Calculated properties

Crystal & Space group & Case & Theory & Remark & Surface energy [J/m2] \\
\hline
(010)-oriented orthorhombic Pt2B surface & Pnnm & 8.4 Å thick film & vdW-DF3-opt1 & doubtful: it includes the strain energy of another functional's geometry & 2.28 \\